Simulation summary

## AuCuSn2 [R-3]
DFT-PBEsol results
volume per atom: 20.4 Å3/atom

## ordered V8Al0.5In0.5 [#12]
GAM results
theoretical bandgap energy: 0.00 eV

## SrSnF6 [#148], Ga substituting for Sn (GaSn), 1 out of 4
DFT-r2SCAN results
ΔE_sub: 3.49 eV

## CsBr3 [#62]
DFT (LDA) results
theoretical bandgap energy: 2.25 eV

## Ni2AuAgSn4 [#12]
DFT-r2SCAN results
lattice constant a: 12.89 Å
b: 4.107 Å
cell parameter along the c axis: 7.123 Å
crystallographic density Dx: 9.482 g/cc
mean nearest-neighbour distance: 2.631 Å
cell angle beta (conventional cell): 123.6 deg

## Sn2GeTe3Se [Cm]
DFT (LDA) results
density of states within about 0.4 eV of the Fermi energy: 0.371 states/eV per atom
Hill shear modulus: 15.88 GPa
Young's modulus E in the Hill approximation: 41.90 GPa
maximum zone-centre phonon frequency ω_max of the modelled cell: 187.8 cm^-1
mixing energy relative to Sn2GeTe4 and Sn2GeSe4 in the C2/m structure: 2.852 meV atom⁻¹
Poisson's ratio (Hill): 0.320

## TiNb3S8 [P-3m1]
r2SCAN+rVV10 results
remark: doubtful: it includes the strain energy of another functional's geometry
mixing energy relative to TiS2 and NbS2 in the P-3m1 structure: 1.635 meV atom⁻¹

## Zn2InSb2 (11-20) surface [#164], film thickness 8.6 Å
DFT-PBEsol results
theoretical bandgap energy: 0.00 eV

## SbBrCl3 [#1], neutral antisite Cl on the Br sublattice (ClBr) (site 1 of 2), 30-atom simulation cell
r2SCAN+D3(BJ) results
mean outward relaxation of the nearest neighbours around the defect: 0.006 Å
maximum displacement of a host atom from its unrelaxed position: 0.075 Å

## YMnFeGe2, thin (100)-oriented layer, approx. thickness 8 Å, Re instead of the outermost Mn
DFT-HSE06 results
net magnetic moment μ: 0.85 μB per atom

## UPd2Al3 [P6/mmm, #191], neutral palladium on the uranium site, 36-atom supercell, elemental reference states
DFT-PBEsol results
remark: not the ground state
energy of formation: 0.55 eV

## Ca3W2N6, thin (101)-oriented layer, ≈8-Å-thick layer with the outermost N substituted by P, indices in the ordered crystal's lattice basis
DFT-r2SCAN results
ionization energy: 5.25 eV